GeCl(OCH3)3 + CH3OH → Ge(OCH3)4 + HCl (gas-phase protonolysis) | ωB97X-D3(BJ) | Ge–Cl bond distance (reacting bond, first reactant): 2.15 Å | MBO of the reacting Ge–Cl bond in reactant 1: 1.03 | q(Ge) (Hirshfeld, reactant 1): 0.59 e | length of the hydrogen–oxygen bond that reacts in the second reactant: 0.96 Å | second-reactant Mayer bond order for the H–O bond that undergoes reaction: 0.98